Simulation summary

[DD-PBE0] O-site N dopant in a-InGaZnO4 (270 K/ps quench), O site originally coordinated by three Zn (1.89, 1.95, 2.10 Å) and one In (2.17 Å), EF at the CBM, referenced to ½N2 and ½O2 (remark: a learned potential made the glass; not checked against measurements, and a related check on crystals missed; one site in one model): formation energy (charge +1) = 5.79 eV, formation energy (charge -1) = 2.97 eV
[RPBE//rev-vdW-DF2] CHCHC_ad on N-term. ε-TaN(10-11) (remark: the same calculation in rev-vdW-DF2 missed its lab check): formation energy (against CH4(g) and H2(g)) = 3.79 eV
[HSE06 hybrid DFT] Cl on O's site in amorphous In-Ga-Zn oxide (In:Ga:Zn = 5:1:6), at an O site originally bonded to Zn at 1.91 Å, Zn at 1.93 Å, Zn at 1.94 Å, Zn at 1.98 Å, Fermi level at the conduction band minimum, against ½Cl2 and ½O2 (remark: a learned potential made the glass; not checked against measurements; one site in one model; in a larger cell the conduction band may take its electrons): formation energy (charge -1) = 2.92 eV
[r2SCAN+rVV10//rev-vdW-DF2] H atom adsorbed on Ru(0001) at a H precoverage of 7.9 nm⁻², surface cell area 1.02 nm² (remark: the same calculation in rev-vdW-DF2 missed its lab check on clean surfaces): formation energy (against H2(g)) = -0.70 eV, change in adsorption energy from the clean surface (positive if weaker) = 0.03 eV
[rev-vdW-DF2] CH3NH adsorbed on Al-terminated RuAl(100) (remark: this method missed its lab check): formation energy (against CH4(g), NH3(g) and H2(g)) = -0.15 eV
[RPBE//rev-vdW-DF2] CH2NC(ads) on Ni(111) (remark: the same calculation in rev-vdW-DF2 missed its lab check): formation energy (against CH4(g), NH3(g) and H2(g)) = 3.94 eV
[r2SCAN+rVV10//rev-vdW-DF2] CH3C(O)CH2O(ads) on Cu(111) (remark: the same calculation in rev-vdW-DF2 missed its lab check): formation energy (against CH4(g), H2O(g) and H2(g)) = 3.40 eV
[r2SCAN meta-GGA] an O vacancy near the interface of amorphous HfO2 on amorphous Al2O3, 4.1 Å into the amorphous HfO2 from interface 2, at a site bonded to 3 Hf, Fermi level at the VBM of amorphous HfO2, against O2 molecules (remark: one site in one model; not checked against measurements): formation energy (charge +1) = 2.46 eV, formation energy (charge 0) = 6.52 eV
[RPBE//rev-vdW-DF2] iPr-amd adsorbed on Ni/Si-terminated NiSi(010) (axes b < a < c), iPr-amd: N,N'-diisopropylacetamidinate (remark: the same calculation in rev-vdW-DF2 missed its lab check): formation energy (against CH4(g), NH3(g) and H2(g)) = 7.77 eV
[r2SCAN+rVV10//rev-vdW-DF2] adsorbed SiICH2CHCH2 on Co/Si-terminated CoSi2(110) (remark: the same calculation in rev-vdW-DF2 missed its lab check; the surface itself rearranges): formation energy (against CH4(g), SiH4(g), HI(g) and H2(g)) = 0.47 eV
[HSE06 hybrid DFT] V_O defect in amorphous In-Ga-Zn oxide, In/Ga/Zn = 1/2/1, average of 8 sites, O surrounded by 1 In + 2 Ga, Fermi level set to the CBM, referenced to ½O2 (remark: a learned potential made the glass; not checked against measurements): formation energy (charge 0) = 3.58 eV
[HISS] N-doped amorphous In-Ga-O (one N_O, In:Ga = 1:5), O site originally coordinated by three Ga at 1.80, 1.85 and 1.95 Å, Fermi level at the CBM, relative to ½N2 and ½O2 (remark: a learned potential made the glass; not checked against measurements, and a related check on crystals missed; a single hole may be bound too weakly; one site in one model): formation energy (charge 0) = 4.87 eV